crystal & symmetry & system & method & remark & result \\
\hline
triclinic ordered In$_{2.5}$Ga$_{0.5}$N$_{2}$As & P1 & Sn substituting for As (next to 1 Ga and 3 In), 1/4 substitution & r²SCAN+rVV10 & - & substitution energy E$_{sub}$ 1.76 eV \\
tetragonal Y$_{2}$NBi (100) & P4/nmm & 6.8 Å thick & r2SCAN & - & E$_{vac}$ − E$_{F}$ 3.26 eV \\
tetragonal Al$_{4}$Cu$_{2}$Ir$_{2}$Ru (100) & I$\bar{4}$m2 & 6.1 Å thick & SevenNet-0 (machine-learned potential) & - & surface energy σ 0.53 J/m² \\
tetragonal Bi$_{8}$Ni$_{3}$Y$_{4}$ & P$\bar{4}$m2 & neutral Ni vacancy (site 3 of 3), 30-atom supercell & r2SCAN & - & average outward displacement of the defect's nearest neighbors -0.113 Å; maximum change in position of a host atom 0.116 Å \\
tetragonal Ga$_{4}$CuY$_{5}$ (101) & P4/mmm & 6.8 Å thick & HSE06 & - & E$_{vac}$ − E$_{F}$ 3.51 eV \\
Cs2Fe4Sb3P & Amm2 & - & HSE06 & - & calculated band gap 0.00 eV \\
trigonal Ga$_{5}$InN$_{3}$As$_{3}$ & P3m1 & C substituting for N (site 1 of 3), 1/12 substitution & r²SCAN+rVV10 & doubtful: the moment doesn't fit the electron count, so bands are partly filled on this k-mesh & total magnetic moment per cell 0.771 Bohr magnetons; maximum local spin moment 0.085 Bohr magnetons \\
monoclinic Cu$_{2}$LaF$_{6}$ (110) & C2/m & 7.4 Å thick & WC & doubtful: it includes the strain energy of another functional's geometry & surface energy σ 0.33 J/m² \\